Calculated properties

crystal  space group  method  bulk modulus [GPa]
SnHf2S5Se  P3m1  SevenNet-0+D3(BJ) (machine-learned potential)  43